[r2SCAN+rVV10] orthorhombic BiFrHgTe3 [Cmcm, No. 63]: Bi 6s PDOS per atom integrated over occupied states = 2.0, barycentre of the filled part of the Bi 6s band referenced to the valence band edge E_v = -10.40 eV, Bi 6p PDOS per atom integrated over occupied states = 2.5, Hg 5d PDOS per atom integrated over occupied states = 10, barycentre of the filled part of the Hg 5d band referenced to the valence band edge E_v = -6.47 eV, Te 5s PDOS per atom integrated over occupied states = 1.9
[r2SCAN+rVV10] orthorhombic HI11Nb6 [Pccn, No. 56]: Nb 4d PDOS per atom integrated over occupied states = 4.3, barycentre of the filled part of the Nb 4d band referenced to the valence band edge E_v = -1.88 eV, H 1s PDOS per atom integrated over occupied states = 1.0, barycentre of the filled part of the H 1s band referenced to the valence band edge E_v = -7.18 eV, I 5p PDOS per atom integrated over occupied states = 5.2, barycentre of the filled part of the I 5p band referenced to the valence band edge E_v = -3.12 eV
[r2SCAN+U] monoclinic As4Cu3H2K4O16 [P21/c, No. 14]: K 3p PDOS per atom integrated over occupied states = 6.0, barycentre of the filled part of the K 3p band referenced to the valence band edge E_v = -11.30 eV, Cu 3d PDOS per atom integrated over occupied states = 9.2, barycentre of the filled part of the Cu 3d band referenced to the valence band edge E_v = -3.01 eV, H 1s PDOS per atom integrated over occupied states = 0.4, barycentre of the filled part of the H 1s band referenced to the valence band edge E_v = -6.96 eV
[r²SCAN] MgIrSi2 [Cmcm]: Ir 5d PDOS per atom integrated over occupied states = 8.2, iridium 5d band centre (filled states only, Fermi level at zero) = -3.92 eV, Si 3p PDOS per atom integrated over occupied states = 3.0, silicon 3p band centre (filled states only, Fermi level at zero) = -4.39 eV
[r2SCAN+U] monoclinic AmEuO6VZr [Cm, No. 8]: O 2p PDOS per atom integrated over occupied states = 4.9, oxygen 2p band centre (filled states only, Fermi level at zero) = -4.72 eV
[r2SCAN+rVV10] rhombohedral BiIn4S8Sn [R3m, No. 160]: Sn 5s PDOS per atom integrated over occupied states = 1.8, tin 5s band centre (filled states only, Fermi level at zero) = -6.16 eV, Sn 5p PDOS per atom integrated over occupied states = 1.7, S 3p PDOS per atom integrated over occupied states = 4.6, sulfur 3p band centre (filled states only, Fermi level at zero) = -3.93 eV
[r2SCAN+rVV10] monoclinic Br2Cl2OTaTl [C2, No. 5]: Tl 6s PDOS per atom integrated over occupied states = 1.9, barycentre of the filled part of the Tl 6s band referenced to the valence band edge E_v = -3.20 eV, Tl 6p PDOS per atom integrated over occupied states = 0.6, barycentre of the filled part of the Tl 6p band referenced to the valence band edge E_v = -2.50 eV, Ta 5d PDOS per atom integrated over occupied states = 2.6, barycentre of the filled part of the Ta 5d band referenced to the valence band edge E_v = -3.58 eV
[r²SCAN] tetragonal AuRh2Sc2 [P4/mbm, No. 127]: Sc 3d PDOS per atom integrated over occupied states = 1.7, scandium 3d band centre (filled states only, Fermi level at zero) = -2.58 eV, Rh 4d PDOS per atom integrated over occupied states = 8.5, rhodium 4d band centre (filled states only, Fermi level at zero) = -2.51 eV, Au 5d PDOS per atom integrated over occupied states = 9.6, gold 5d band centre (filled states only, Fermi level at zero) = -4.73 eV
[r²SCAN] Pd9Ag2Sn [P4/mmm]: Pd 4d PDOS per atom integrated over occupied states = 9.4, palladium 4d band centre (filled states only, Fermi level at zero) = -2.41 eV, Ag 4d PDOS per atom integrated over occupied states = 9.8, silver 4d band centre (filled states only, Fermi level at zero) = -4.29 eV, Sn 5s PDOS per atom integrated over occupied states = 1.3, tin 5s band centre (filled states only, Fermi level at zero) = -8.07 eV
[r2SCAN+U] monoclinic KO12P4V [C2/m, No. 12]: O 2p PDOS per atom integrated over occupied states = 4.9, barycentre of the filled part of the O 2p band referenced to the valence band edge E_v = -4.54 eV
[r²SCAN] orthorhombic Au4InY [Cmmm, No. 65]: In 5p PDOS per atom integrated over occupied states = 2.4, indium 5p band centre (filled states only, Fermi level at zero) = -3.77 eV
[r²SCAN] MgNi9Ge2 [P4/mmm]: Ni 3d PDOS per atom integrated over occupied states = 8.9, nickel 3d band centre (filled states only, Fermi level at zero) = -1.98 eV, Ge 4s PDOS per atom integrated over occupied states = 1.5, germanium 4s band centre (filled states only, Fermi level at zero) = -9.74 eV, Ge 4p PDOS per atom integrated over occupied states = 3.1, germanium 4p band centre (filled states only, Fermi level at zero) = -4.96 eV
[r²SCAN] tetragonal FeRh9Zn2 [P4/mmm, No. 123]: Fe 3d PDOS per atom integrated over occupied states = 6.4, iron 3d band centre (filled states only, Fermi level at zero) = -3.60 eV, Rh 4d PDOS per atom integrated over occupied states = 8.3, rhodium 4d band centre (filled states only, Fermi level at zero) = -2.66 eV, Zn 3d PDOS per atom integrated over occupied states = 10, zinc 3d band centre (filled states only, Fermi level at zero) = -7.10 eV
[r²SCAN] tetragonal Pt15SnZn4 [P4/mmm, No. 123]: Pt 5d PDOS per atom integrated over occupied states = 9.0, platinum 5d band centre (filled states only, Fermi level at zero) = -3.33 eV, Zn 3d PDOS per atom integrated over occupied states = 10, zinc 3d band centre (filled states only, Fermi level at zero) = -7.08 eV, Sn 5s PDOS per atom integrated over occupied states = 1.5, tin 5s band centre (filled states only, Fermi level at zero) = -7.87 eV
[r²SCAN] tetragonal FeRh2Ru [I4/mmm, No. 139]: Fe 3d PDOS per atom integrated over occupied states = 6.4, iron 3d band centre (filled states only, Fermi level at zero) = -3.53 eV, Ru 4d PDOS per atom integrated over occupied states = 7.3, ruthenium 4d band centre (filled states only, Fermi level at zero) = -2.83 eV, Rh 4d PDOS per atom integrated over occupied states = 8.2, rhodium 4d band centre (filled states only, Fermi level at zero) = -3.10 eV
[r²SCAN] triclinic Al13Fe2 [P-1, No. 2]: Fe 3d PDOS per atom integrated over occupied states = 6.9, iron 3d band centre (filled states only, Fermi level at zero) = -2.30 eV, Al 3p PDOS per atom integrated over occupied states = 2.1, aluminum 3p band centre (filled states only, Fermi level at zero) = -4.45 eV
[r²SCAN] LaCu2Al4Si [Pmm2]: La 5d PDOS per atom integrated over occupied states = 2.4, lanthanum 5d band centre (filled states only, Fermi level at zero) = -2.53 eV, La 4f PDOS per atom integrated over occupied states = 0.2, lanthanum 4f band centre (filled states only, Fermi level at zero) = -1.72 eV, Cu 3d PDOS per atom integrated over occupied states = 9.7, copper 3d band centre (filled states only, Fermi level at zero) = -4.09 eV
[r²SCAN] hexagonal FeNi [P63/mmc, No. 194]: Fe 3d PDOS per atom integrated over occupied states = 6.7, iron 3d band centre (filled states only, Fermi level at zero) = -2.88 eV, Ni 3d PDOS per atom integrated over occupied states = 8.8, nickel 3d band centre (filled states only, Fermi level at zero) = -2.36 eV
[r²SCAN] hexagonal As2BiPZr4 [P-6m2, No. 187]: As 4s PDOS per atom integrated over occupied states = 1.5, arsenic 4s band centre (filled states only, Fermi level at zero) = -12.04 eV, As 4p PDOS per atom integrated over occupied states = 3.7, arsenic 4p band centre (filled states only, Fermi level at zero) = -4.12 eV, P 3p PDOS per atom integrated over occupied states = 3.9, phosphorus 3p band centre (filled states only, Fermi level at zero) = -3.46 eV
[r²SCAN] orthorhombic La2NiRh2ScSn3 [Amm2, No. 38]: Ni 3d PDOS per atom integrated over occupied states = 8.9, nickel 3d band centre (filled states only, Fermi level at zero) = -1.87 eV, Rh 4d PDOS per atom integrated over occupied states = 8.4, rhodium 4d band centre (filled states only, Fermi level at zero) = -2.21 eV, Sn 5s PDOS per atom integrated over occupied states = 1.4, tin 5s band centre (filled states only, Fermi level at zero) = -7.58 eV
[r²SCAN] Co2AlGe2 [P-3m1]: Ge 4p PDOS per atom integrated over occupied states = 2.8, germanium 4p band centre (filled states only, Fermi level at zero) = -4.50 eV
[r²SCAN] trigonal Ag2MnS6Ti2 [P-31m, No. 162]: S 3p PDOS per atom integrated over occupied states = 4.8, barycentre of the filled part of the S 3p band referenced to the valence band edge E_v = -3.53 eV
[r2SCAN+rVV10] monoclinic GeSe6Ti [C2/m, No. 12]: Ti 3d PDOS per atom integrated over occupied states = 2.8, barycentre of the filled part of the Ti 3d band referenced to the valence band edge E_v = -2.34 eV, Ge 4s PDOS per atom integrated over occupied states = 1.6, barycentre of the filled part of the Ge 4s band referenced to the valence band edge E_v = -8.02 eV, Ge 4p PDOS per atom integrated over occupied states = 2.2, Se 4p PDOS per atom integrated over occupied states = 4.2
[r2SCAN+U] tetragonal F7NaNi2Tl2 [I4/mmm, No. 139]: Tl 6s PDOS per atom integrated over occupied states = 1.8, barycentre of the filled part of the Tl 6s band referenced to the valence band edge E_v = -2.36 eV, Tl 6p PDOS per atom integrated over occupied states = 0.5, barycentre of the filled part of the Tl 6p band referenced to the valence band edge E_v = -3.33 eV, Ni 3d PDOS per atom integrated over occupied states = 8.1, barycentre of the filled part of the Ni 3d band referenced to the valence band edge E_v = -1.86 eV